First-principles data

[r²SCAN] ScSbO₄ [P2/c]: total magnetic moment per atom = 0.00 μB/atom
[r2SCAN+rVV10] LiH (lithium hydride) [F-43m]: total magnetic moment per atom = 0.00 μB/atom
[r2SCAN+U] NaNiRuO4 [Pmc21]: total magnetic moment per atom = 0.14 μB/atom
[r²SCAN] In2IrO5 [P21/c] (remark: the magnetic order is undecided): total magnetic moment per atom = 0.12 μB/atom
[r2SCAN+rVV10] Th₅AuSiAs₃ [Imm2]: total magnetic moment per atom = 0.00 μB/atom
[r²SCAN] V₆InGa [Pm-3]: total magnetic moment per atom = 0.00 μB/atom
[r²SCAN] TmSc3O6 [C2] (remark: 4f moments left out): total magnetic moment per atom = 0.00 μB/atom
[HSE06+D3] Bi₂IrSe₅ [C2/m]: total magnetic moment per atom = 0.00 μB/atom
[r²SCAN] TiTaCo₆ [Fm-3m]: total magnetic moment per atom = 0.58 μB/atom
[r2SCAN+rVV10] SiSeF₈ [P1]: total magnetic moment per atom = 0.00 μB/atom
[r2SCAN+rVV10] Si₂Se₃ [P6₁22]: total magnetic moment per atom = 0.00 μB/atom
[r²SCAN] Mn₂InC [R-3m]: total magnetic moment per atom = 0.00 μB/atom
[r²SCAN] LiLa₂Cr₃O₆(CO₃)₂ [P-1] (remark: the magnetic order is undecided): total magnetic moment per atom = 0.00 μB/atom
[r2SCAN+rVV10] MgInGaSe4 [I-4]: total magnetic moment per atom = 0.00 μB/atom
[r²SCAN] 3C-SiC [F-43m]: total magnetic moment per atom = 0.00 μB/atom
[r²SCAN] IrVO₄ [I4₁md]: total magnetic moment per atom = 0.00 μB/atom
[r2SCAN+rVV10] Nb₃Rh₂As₂ [P2₁/m]: total magnetic moment per atom = 0.00 μB/atom
[r²SCAN] HfFe₄As₂ [P4₂/mnm]: total magnetic moment per atom = 1.38 μB/atom
[r2SCAN+rVV10] Ti₂SiS₅ [P1]: total magnetic moment per atom = 0.05 μB/atom
[r²SCAN] AlTi₃N₅ [Pm]: total magnetic moment per atom = 0.00 μB/atom
[r2SCANh] Li₂FeO₃ [C2/m]: total magnetic moment per atom = 0.00 μB/atom
[r2SCAN+rVV10] HgBeSe₂ [I-42d]: total magnetic moment per atom = 0.00 μB/atom
[r²SCAN] HgZn₃S₄ [Pmn2₁]: total magnetic moment per atom = 0.00 μB/atom
[r2SCAN+rVV10] BiAsS₃ [P2₁]: total magnetic moment per atom = 0.00 μB/atom
[r²SCAN] Cs₂MgGe₄ [F-43m]: total magnetic moment per atom = 0.00 μB/atom
[r2SCAN+rVV10] MgC [P21/m]: total magnetic moment per atom = 0.00 μB/atom
[r²SCAN] DyVO4 [Pbcn] (remark: 4f moments left out): total magnetic moment per atom = 0.00 μB/atom
[r2SCAN+rVV10] MnTe (manganese telluride) [P-3m1]: total magnetic moment per atom = 0.00 μB/atom
[r²SCAN] Cs₄RbAu₅ [Cmcm]: total magnetic moment per atom = 0.00 μB/atom
[PBEsol] FePd₂ [Pnma]: total magnetic moment per atom = 1.26 μB/atom
[r2SCANh] FeIn₂Th₄RuAs₂O₁₀ [P-4m2] (remark: the magnetic order is undecided): total magnetic moment per atom = 0.00 μB/atom
[r²SCAN] MgTi₃O₆ [R3]: total magnetic moment per atom = 0.20 μB/atom